Simulation summary

Task: estimate the ωB97M-V/SMD//B3LYP-D4 result for the aqueous cleavage of the Ti-O bond of TiF3-OTi(OH)3 (a cluster model of TiO2) by water (3 further explicit waters, in pure water, hydrolysis) (remark: this method missed its lab check; the metal has fewer neighbors than in many solids, so may react far more easily than its film; the metal may hold too few waters; ωB97M-V's barriers on metals are below measured ones; forms with a further bridge, which can be much lower, were left out).
Answer: electronic part (gas phase) of the Gibbs activation barrier at 25 °C 82.9 kJ mol⁻¹, continuum solvation correction ΔΔG_solv to the free-energy barrier at 25 °C -24.9 kJ mol⁻¹, contribution of the zero-point energy change to the free energy of activation at 25 °C -3.7 kJ mol⁻¹, thermal enthalpy contribution to ΔG‡ at 25 °C -3.3 kJ mol⁻¹ and activation entropy term −TΔS‡ at 25 °C 7.0 kJ mol⁻¹

Task: estimate the ωB97M-V/SMD//B3LYP-D4 result for the aqueous cleavage of the Ga-O bond of [Ga(OH)3-OSi(OH)3]⁻ (a cluster model of a silicate of Ga) by F⁻ (3 further explicit waters, etchant at 1 mol/L, a path on which the metal first binds the new group) (remark: this method missed its lab check; continuum solvation is poor at so high a charge; the metal has fewer neighbors than in many solids, so may react far more easily than its film; the metal may hold too few waters; ωB97M-V's barriers on metals are below measured ones; forms with a further bridge, which can be much lower, were left out).
Answer: electronic part (gas phase) of the Gibbs activation barrier at 25 °C 169.5 kJ mol⁻¹, continuum solvation correction ΔΔG_solv to the free-energy barrier at 25 °C -192.4 kJ mol⁻¹, contribution of the zero-point energy change to the free energy of activation at 25 °C 16.0 kJ mol⁻¹, thermal enthalpy contribution to ΔG‡ at 25 °C -7.4 kJ mol⁻¹ and activation entropy term −TΔS‡ at 25 °C 73.5 kJ mol⁻¹

Task: estimate the ωB97M-V/SMD//B3LYP-D4 result for H3O⁺-assisted hydrolysis of AlF2(H2O)–OAl(OH)2(H2O) (a cluster mimicking Al2O3) at the Al–O bond in water (microsolvated by 3 additional H2O, c(etchant) = 1 mol/L, bond hydrolysis) (remark: this method missed its lab check; the metal has fewer neighbors than in many solids, so may react far more easily than its film; the metal may hold too few waters; ωB97M-V's barriers on metals are below measured ones; forms with a further bridge, which can be much lower, were left out).
Answer: electronic part (gas phase) of the Gibbs activation barrier at 25 °C 98.1 kJ mol⁻¹, continuum solvation correction ΔΔG_solv to the free-energy barrier at 25 °C -49.9 kJ mol⁻¹, contribution of the zero-point energy change to the free energy of activation at 25 °C 0.6 kJ mol⁻¹, thermal enthalpy contribution to ΔG‡ at 25 °C -3.7 kJ mol⁻¹ and activation entropy term −TΔS‡ at 25 °C 7.9 kJ mol⁻¹

Task: estimate the ωB97M-V/SMD//B3LYP-D4 result for the Si–C bond-breaking reaction of Si(OH)3-CH2SiH3 (a cluster modeling SiC or SiCO) with OH⁻ in water (4 additional explicit H₂O, etchant at 1 mol L⁻¹, associative reaction path) (remark: this method missed its lab check; B3LYP-D4 and ωB97M-V disagree, so the saddle may be misplaced).
Answer: electronic part (gas phase) of the Gibbs activation barrier at 25 °C 67.7 kJ mol⁻¹, continuum solvation correction ΔΔG_solv to the free-energy barrier at 25 °C 33.1 kJ mol⁻¹, contribution of the zero-point energy change to the free energy of activation at 25 °C -1.9 kJ mol⁻¹, thermal enthalpy contribution to ΔG‡ at 25 °C -2.8 kJ mol⁻¹ and activation entropy term −TΔS‡ at 25 °C 8.4 kJ mol⁻¹

Q: What does ωB97M-V/SMD//B3LYP-D4 give for the reaction of H3O⁺(aq) with the low-k SiOCH model cluster Si(OSiH3)2(CH3)-OSiH3 that hydrolyzes the Si–O bond (3 additional explicit H₂O, etchant at 1 mol L⁻¹, associative reaction path) (remark: this method missed its lab check; probably too high, as the hydronium must stay beside the bond)?
A: The electronic part (gas phase) of the Gibbs activation barrier at 25 °C is -5.3 kJ mol⁻¹, the continuum solvation correction ΔΔG_solv to the free-energy barrier at 25 °C is 35.2 kJ mol⁻¹, the contribution of the zero-point energy change to the free energy of activation at 25 °C is 4.8 kJ mol⁻¹, the thermal enthalpy contribution to ΔG‡ at 25 °C is -3.7 kJ mol⁻¹ and the activation entropy term −TΔS‡ at 25 °C is 65.2 kJ mol⁻¹.

Q: What does ωB97M-V/SMD//B3LYP-D4 give for silicon–hydrogen bond cleavage by the HF2⁻ ion in water for silicon modeled as a SiH(SiH3)2-H cluster (2 additional explicit H₂O, etchant at 1 mol L⁻¹, associative reaction path) (remark: this method missed its lab check)?
A: The electronic part (gas phase) of the Gibbs activation barrier at 25 °C is -24.5 kJ mol⁻¹, the continuum solvation correction ΔΔG_solv to the free-energy barrier at 25 °C is 54.4 kJ mol⁻¹, the contribution of the zero-point energy change to the free energy of activation at 25 °C is 0.3 kJ mol⁻¹, the thermal enthalpy contribution to ΔG‡ at 25 °C is 2.5 kJ mol⁻¹ and the activation entropy term −TΔS‡ at 25 °C is 43.9 kJ mol⁻¹.

Task: estimate the ωB97M-V/SMD//B3LYP-D4 result for the aqueous oxidation of the Si-Si bond of Si(GeH3)(SiH3)(OH)-SiH3 (a cluster model of SiGe) by peracetic acid (explicit solvation by 3 extra waters, 1 molar etchant, oxidation in more than one elementary step) (remark: this method missed its lab check).
Answer: electronic part (gas phase) of the Gibbs activation barrier at 25 °C 70.6 kJ mol⁻¹, continuum solvation correction ΔΔG_solv to the free-energy barrier at 25 °C -28.0 kJ mol⁻¹, contribution of the zero-point energy change to the free energy of activation at 25 °C -2.8 kJ mol⁻¹, thermal enthalpy contribution to ΔG‡ at 25 °C 2.2 kJ mol⁻¹ and activation entropy term −TΔS‡ at 25 °C 50.4 kJ mol⁻¹

Q: What does ωB97M-V/SMD//B3LYP-D4 give for the reaction of F⁻ with the Si(SiH3)3–Br cluster model of halogen-etched Si that breaks the Si–Br bond in water (3 additional explicit H₂O, etchant at 1 mol L⁻¹, associative reaction path) (remark: this method missed its lab check; rough, as its top isn't a saddle)?
A: The electronic part (gas phase) of the Gibbs activation barrier at 25 °C is -53.5 kJ mol⁻¹, the continuum solvation correction ΔΔG_solv to the free-energy barrier at 25 °C is 31.0 kJ mol⁻¹, the contribution of the zero-point energy change to the free energy of activation at 25 °C is 13.4 kJ mol⁻¹, the thermal enthalpy contribution to ΔG‡ at 25 °C is -2.1 kJ mol⁻¹ and the activation entropy term −TΔS‡ at 25 °C is 60.7 kJ mol⁻¹.

Q: What does ωB97M-V/SMD//B3LYP-D4 give for the aqueous cleavage of the Si-O bond of Si(OH)2-O in the ring Si(OH)2O(SiH2O)2 (a cluster model of strained SiO2) by HF with H3O⁺ (1 M pre-complexed etchant, +3 explicit H2O, associative route) (remark: this method missed its lab check)?
A: The electronic part (gas phase) of the Gibbs activation barrier at 25 °C is 7.3 kJ mol⁻¹, the continuum solvation correction ΔΔG_solv to the free-energy barrier at 25 °C is -22.1 kJ mol⁻¹, the contribution of the zero-point energy change to the free energy of activation at 25 °C is 17.8 kJ mol⁻¹, the thermal enthalpy contribution to ΔG‡ at 25 °C is -2.6 kJ mol⁻¹ and the activation entropy term −TΔS‡ at 25 °C is 61.5 kJ mol⁻¹.

Task: estimate the ωB97M-V/SMD//B3LYP-D4 result for the aqueous cleavage of the Ga-O bond of Ga(OH)2(H2O)-OZn(OH)(H2O)2 (a cluster model of an oxide of In, Ga, Zn or Sn, such as IGZO or ITO) by HF (3 further explicit waters, etchant at 1 mol/L, a path on which the metal first binds the new group) (remark: this method missed its lab check; the metal has fewer neighbors than in many solids, so may react far more easily than its film; the metal may hold too few waters; ωB97M-V's barriers on metals are below measured ones; forms with a further bridge, which can be much lower, were left out).
Answer: electronic part (gas phase) of the Gibbs activation barrier at 25 °C 61.2 kJ mol⁻¹, continuum solvation correction ΔΔG_solv to the free-energy barrier at 25 °C -33.0 kJ mol⁻¹, contribution of the zero-point energy change to the free energy of activation at 25 °C -5.1 kJ mol⁻¹, thermal enthalpy contribution to ΔG‡ at 25 °C -1.1 kJ mol⁻¹ and activation entropy term −TΔS‡ at 25 °C 3.0 kJ mol⁻¹

Task: estimate the ωB97M-V/SMD//B3LYP-D4 result for the aqueous reaction in which the HO2⁻ anion oxidizes the germanium–silicon bond of the SiGe model cluster GeH2(SiH3)-SiH3 (1 further explicit water, etchant at 1 mol/L, multistep oxidation) (remark: this method missed its lab check; with so few waters the separated reactants lie too high, so the etchant seems too reactive; ωB97M-V's barriers for Ge and SiGe are far above those from measured etch rates).
Answer: electronic part (gas phase) of the Gibbs activation barrier at 25 °C 32.2 kJ mol⁻¹, continuum solvation correction ΔΔG_solv to the free-energy barrier at 25 °C 2.8 kJ mol⁻¹, contribution of the zero-point energy change to the free energy of activation at 25 °C -4.2 kJ mol⁻¹, thermal enthalpy contribution to ΔG‡ at 25 °C -1.6 kJ mol⁻¹ and activation entropy term −TΔS‡ at 25 °C 5.1 kJ mol⁻¹

Q: What does ωB97M-V/SMD//B3LYP-D4 give for aqueous Si-N bond rupture in the Si(OSiH3)2(NH2)-NHSiH3 cluster model of Si oxynitride with F⁻ as the etching species (3 additional explicit H₂O, etchant at 1 mol L⁻¹, associative reaction path) (remark: this method missed its lab check; ωB97M-V's Si-N barriers are far below those from measured etch rates)?
A: The electronic part (gas phase) of the Gibbs activation barrier at 25 °C is -63.0 kJ mol⁻¹, the continuum solvation correction ΔΔG_solv to the free-energy barrier at 25 °C is 56.7 kJ mol⁻¹, the contribution of the zero-point energy change to the free energy of activation at 25 °C is 18.3 kJ mol⁻¹, the thermal enthalpy contribution to ΔG‡ at 25 °C is -8.8 kJ mol⁻¹ and the activation entropy term −TΔS‡ at 25 °C is 79.0 kJ mol⁻¹.

Task: estimate the ωB97M-V/SMD//B3LYP-D4 result for H3O⁺-assisted hydrolysis of Ga(OH)2(H2O)–PH2 (a cluster mimicking GaP) at the Ga–P bond in water (no further explicit waters, etchant at 1 mol/L, hydrolysis) (remark: this method missed its lab check; the metal has fewer neighbors than in many solids, so may react far more easily than its film; the metal may hold too few waters; with so few waters the separated reactants lie too high, so the etchant seems too reactive; ωB97M-V's barriers on metals are below measured ones).
Answer: electronic part (gas phase) of the Gibbs activation barrier at 25 °C 80.7 kJ mol⁻¹, continuum solvation correction ΔΔG_solv to the free-energy barrier at 25 °C 14.5 kJ mol⁻¹, contribution of the zero-point energy change to the free energy of activation at 25 °C -13.3 kJ mol⁻¹, thermal enthalpy contribution to ΔG‡ at 25 °C -2.4 kJ mol⁻¹ and activation entropy term −TΔS‡ at 25 °C 5.0 kJ mol⁻¹

Task: estimate the ωB97M-V/SMD//B3LYP-D4 result for HF2⁻ attack on a SiH(OH)2-GeH3 cluster representing SiGe with Si–Ge bond rupture in aqueous medium (3 additional explicit H₂O, etchant at 1 mol L⁻¹, associative reaction path) (remark: this method missed its lab check; ωB97M-V's barriers for Ge and SiGe are far above those from measured etch rates).
Answer: electronic part (gas phase) of the Gibbs activation barrier at 25 °C -79.5 kJ mol⁻¹, continuum solvation correction ΔΔG_solv to the free-energy barrier at 25 °C 59.5 kJ mol⁻¹, contribution of the zero-point energy change to the free energy of activation at 25 °C 11.9 kJ mol⁻¹, thermal enthalpy contribution to ΔG‡ at 25 °C -1.0 kJ mol⁻¹ and activation entropy term −TΔS‡ at 25 °C 54.7 kJ mol⁻¹

Task: estimate the ωB97M-V/SMD//B3LYP-D4 result for the wet-etch step in which HF(aq) cleaves the Ga-O bond of Ga(OH)2(H2O)-OIn(OH)2(H2O) (a cluster standing in for IGZO, ITO or another oxide of In, Ga, Zn or Sn) (with 3 extra explicit water molecules and 1 M etchant, route where the new group first attaches to the metal) (remark: this method missed its lab check; the metal has fewer neighbors than in many solids, so may react far more easily than its film; the metal may hold too few waters; ωB97M-V's barriers on metals are below measured ones; forms with a further bridge, which can be much lower, were left out).
Answer: electronic part (gas phase) of the Gibbs activation barrier at 25 °C 78.9 kJ mol⁻¹, continuum solvation correction ΔΔG_solv to the free-energy barrier at 25 °C -48.8 kJ mol⁻¹, contribution of the zero-point energy change to the free energy of activation at 25 °C -2.5 kJ mol⁻¹, thermal enthalpy contribution to ΔG‡ at 25 °C 1.0 kJ mol⁻¹ and activation entropy term −TΔS‡ at 25 °C -1.6 kJ mol⁻¹

Q: What does ωB97M-V/SMD//B3LYP-D4 give for Si–Ge bond cleavage in Si(GeH3)(OH)2-GeH3 (SiGe cluster model) by HF2⁻ and NH4⁺ in aqueous solution (1 M pre-complexed etchant, +3 explicit H2O, associative route) (remark: this method missed its lab check; ωB97M-V's barriers for Ge and SiGe are far above those from measured etch rates)?
A: The electronic part (gas phase) of the Gibbs activation barrier at 25 °C is -30.9 kJ mol⁻¹, the continuum solvation correction ΔΔG_solv to the free-energy barrier at 25 °C is 5.7 kJ mol⁻¹, the contribution of the zero-point energy change to the free energy of activation at 25 °C is 11.0 kJ mol⁻¹, the thermal enthalpy contribution to ΔG‡ at 25 °C is -1.9 kJ mol⁻¹ and the activation entropy term −TΔS‡ at 25 °C is 58.5 kJ mol⁻¹.

Task: estimate the ωB97M-V/SMD//B3LYP-D4 result for the splitting of the silicon–nitrogen bond of Si(NH2)2-NH in the Si(NH2)2NH(SiH2NH)2 ring, a molecular model of silicon nitride, through H3O⁺-mediated acid hydrolysis in water (3 additional explicit H₂O, etchant at 1 mol L⁻¹, associative reaction path) (remark: this method missed its lab check; probably overstates the barrier, as another protonated group would leave first; another path, with a much lower barrier, may be taken instead; ωB97M-V's Si-N barriers are far below those from measured etch rates).
Answer: electronic part (gas phase) of the Gibbs activation barrier at 25 °C 99.4 kJ mol⁻¹, continuum solvation correction ΔΔG_solv to the free-energy barrier at 25 °C -33.3 kJ mol⁻¹, contribution of the zero-point energy change to the free energy of activation at 25 °C -3.6 kJ mol⁻¹, thermal enthalpy contribution to ΔG‡ at 25 °C -4.0 kJ mol⁻¹ and activation entropy term −TΔS‡ at 25 °C 10.3 kJ mol⁻¹

Q: What does ωB97M-V/SMD//B3LYP-D4 give for the aqueous cleavage of the Si-O bond of SiF3-OPO(OH)2 (a cluster model of phosphosilicate glass) by HF with H3O⁺ (1 M pre-complexed etchant, +3 explicit H2O, associative route) (remark: this method missed its lab check)?
A: The electronic part (gas phase) of the Gibbs activation barrier at 25 °C is 53.5 kJ mol⁻¹, the continuum solvation correction ΔΔG_solv to the free-energy barrier at 25 °C is -19.1 kJ mol⁻¹, the contribution of the zero-point energy change to the free energy of activation at 25 °C is -6.1 kJ mol⁻¹, the thermal enthalpy contribution to ΔG‡ at 25 °C is -1.1 kJ mol⁻¹ and the activation entropy term −TΔS‡ at 25 °C is 1.2 kJ mol⁻¹.

Task: estimate the ωB97M-V/SMD//B3LYP-D4 result for the aqueous cleavage of the Si-N bond of Si(NH2)2F-N(SiH3)2 (a cluster model of silicon nitride) by OH⁻ (3 further explicit waters, etchant at 1 mol/L, associative path) (remark: this method missed its lab check; probably overstates the barrier, as another protonated group would leave first; ωB97M-V's Si-N barriers are far below those from measured etch rates).
Answer: electronic part (gas phase) of the Gibbs activation barrier at 25 °C -29.3 kJ mol⁻¹, continuum solvation correction ΔΔG_solv to the free-energy barrier at 25 °C 77.3 kJ mol⁻¹, contribution of the zero-point energy change to the free energy of activation at 25 °C -3.1 kJ mol⁻¹, thermal enthalpy contribution to ΔG‡ at 25 °C -3.7 kJ mol⁻¹ and activation entropy term −TΔS‡ at 25 °C 9.5 kJ mol⁻¹

Task: estimate the ωB97M-V/SMD//B3LYP-D4 result for the Ge-H cleavage reaction between the HF2⁻ anion and SiGe in aqueous media (cluster model: GeH(SiH3)2-H) (explicit solvation by 3 extra waters, 1 molar etchant, direct channel, not via an adduct) (remark: this method missed its lab check; ωB97M-V's barriers for Ge and SiGe are far above those from measured etch rates).
Answer: electronic part (gas phase) of the Gibbs activation barrier at 25 °C 40.3 kJ mol⁻¹, continuum solvation correction ΔΔG_solv to the free-energy barrier at 25 °C 41.2 kJ mol⁻¹, contribution of the zero-point energy change to the free energy of activation at 25 °C 1.9 kJ mol⁻¹, thermal enthalpy contribution to ΔG‡ at 25 °C 2.2 kJ mol⁻¹ and activation entropy term −TΔS‡ at 25 °C 48.7 kJ mol⁻¹

Task: estimate the ωB97M-V/SMD//B3LYP-D4 result for the aqueous cleavage of the Zn-O bond of Zn(OH)(H2O)2-OZn(OH)(H2O)2 (a cluster model of an oxide of In, Ga, Zn or Sn, such as IGZO or ITO) by NH2OH (by its O) (with 3 extra explicit water molecules and 1 M etchant, route where the new group first attaches to the metal) (remark: this method missed its lab check; the metal has fewer neighbors than in many solids, so may react far more easily than its film; the metal may hold too few waters; ωB97M-V's barriers on metals are below measured ones; forms with a further bridge, which can be much lower, were left out).
Answer: electronic part (gas phase) of the Gibbs activation barrier at 25 °C 32.4 kJ mol⁻¹, continuum solvation correction ΔΔG_solv to the free-energy barrier at 25 °C 11.6 kJ mol⁻¹, contribution of the zero-point energy change to the free energy of activation at 25 °C -3.8 kJ mol⁻¹, thermal enthalpy contribution to ΔG‡ at 25 °C -1.4 kJ mol⁻¹ and activation entropy term −TΔS‡ at 25 °C 2.8 kJ mol⁻¹

Q: What does ωB97M-V/SMD//B3LYP-D4 give for the rupture of the Si–O bond of Si(SiH3)3-OH, a molecular model of silicon, by H3PO4 in aqueous medium (explicit solvation by 3 extra waters, 1 molar etchant, direct channel, not via an adduct) (remark: this method missed its lab check)?
A: The electronic part (gas phase) of the Gibbs activation barrier at 25 °C is -58.3 kJ mol⁻¹, the continuum solvation correction ΔΔG_solv to the free-energy barrier at 25 °C is 59.3 kJ mol⁻¹, the contribution of the zero-point energy change to the free energy of activation at 25 °C is 0.6 kJ mol⁻¹, the thermal enthalpy contribution to ΔG‡ at 25 °C is -1.2 kJ mol⁻¹ and the activation entropy term −TΔS‡ at 25 °C is 57.0 kJ mol⁻¹.

Q: What does ωB97M-V/SMD//B3LYP-D4 give for HF-induced Si-Br cleavage in Si(SiH3)3-Br (halogen-etched Si cluster model, aqueous) (3 additional explicit H₂O, etchant at 1 mol L⁻¹, associative reaction path) (remark: this method missed its lab check; rough, as its top isn't a saddle)?
A: The electronic part (gas phase) of the Gibbs activation barrier at 25 °C is 149.2 kJ mol⁻¹, the continuum solvation correction ΔΔG_solv to the free-energy barrier at 25 °C is -102.0 kJ mol⁻¹, the contribution of the zero-point energy change to the free energy of activation at 25 °C is -3.3 kJ mol⁻¹, the thermal enthalpy contribution to ΔG‡ at 25 °C is 0.3 kJ mol⁻¹ and the activation entropy term −TΔS‡ at 25 °C is -3.8 kJ mol⁻¹.

Q: What does ωB97M-V/SMD//B3LYP-D4 give for the aqueous cleavage of the Si-N bond of Si(NH2)2(OH)-N(SiH3)2 (a cluster model of silicon nitride) by HF (3 further explicit waters, etchant at 1 mol/L, associative path) (remark: this method missed its lab check; probably overstates the barrier, as another protonated group would leave first; another path, with a much lower barrier, may be taken instead; ωB97M-V's Si-N barriers are far below those from measured etch rates)?
A: The electronic part (gas phase) of the Gibbs activation barrier at 25 °C is 82.8 kJ mol⁻¹, the continuum solvation correction ΔΔG_solv to the free-energy barrier at 25 °C is -1.9 kJ mol⁻¹, the contribution of the zero-point energy change to the free energy of activation at 25 °C is -11.2 kJ mol⁻¹, the thermal enthalpy contribution to ΔG‡ at 25 °C is -3.9 kJ mol⁻¹ and the activation entropy term −TΔS‡ at 25 °C is 8.7 kJ mol⁻¹.